First-principles data

calcium-ferrite-type CaGa2O4 in Pnma; r²SCAN; average Bader volume of Ca 10.6 Å³; average Bader volume of Ga 7.1 Å³; average Bader volume of O 11.7 Å³
GeMoRu₂ in P4/mmm, No. 123; r²SCAN; electric field gradient V_zz at Ru 1.63 ×10²¹ V/m²; EFG asymmetry parameter η at the Ru site 0.00; absolute value of eQV_zz/h at the ruthenium nucleus 18.1 MHz; highest NQR transition frequency for Ru 5.42 MHz; electric field gradient V_zz at Mo 5.58 ×10²¹ V/m²; EFG asymmetry parameter η at the Mo site 0.00
CuKMnSSe₂ in Cmcm, No. 63; r²SCAN; electron occupation of the 3p subshell per potassium atom 6.0; occupied K 3p band centre relative to E_F -14.03 eV; electron occupation of the 3d subshell per copper atom 9.6; occupied Cu 3d band centre relative to E_F -2.53 eV; electron occupation of the 3d subshell per manganese atom 5.3; occupied Mn 3d band centre relative to E_F -3.51 eV
C₃H₁₂N₁₂O₃ in P1̄, No. 2; HSE; theoretical band gap 4.50 eV
Lu2PoS2 in Immm; r²SCAN shifted to the HSE06 gap+SOC; n_∞ 2.70; ε_∞ 7.27; RI at 589 nm 3.28; optical anisotropy Δn in the long-wavelength limit 0.434; birefringence at a wavelength of 589 nm 1.004; direct absorption edge (α = 1 μm⁻¹) 2.19 eV
AgRbS₃Th in Cmcm, No. 63; r²SCAN+rVV10; E_form -1.64 eV per atom
Ge₂O₇Ta₂ in Cmc2₁, No. 36; r²SCAN; E_form -2.30 eV per atom
MgNbNi₄ in F4̄3m, No. 216; r²SCAN; Nb 4d partial density of states at the Fermi level per eV per Nb atom 1.02; Ni 3d partial density of states at the Fermi level per eV per Ni atom 0.68
AgInTe₃Zr in P2₁/m, No. 11; r²SCAN+rVV10; centre of gravity of the occupied Zr 4d states with respect to the top of the valence band -3.13 eV; electron occupation of the 5s subshell per tellurium atom 1.8; centre of gravity of the occupied Te 5s states with respect to the top of the valence band -11.70 eV; electron occupation of the 5p subshell per tellurium atom 4.4; centre of gravity of the occupied Te 5p states with respect to the top of the valence band -3.18 eV
PdPt₂Ti₂ in P4/mbm, No. 127; r²SCAN; wavelength of the reflectance dip 460 nm; minimum reflectance of the dip 48 %
NiO₈P₂Th in P3̄m1, No. 164; r²SCAN+U; magnetic moment per atom 0.00 Bohr magnetons per atom
Ca₂FeLiN₂ in P4₂/mnm, No. 136; r²SCAN; average Bader volume of Li 3.7 Å³; average Bader volume of Ca 13.6 Å³; average Bader volume of Fe 23.9 Å³; average Bader volume of N 19.7 Å³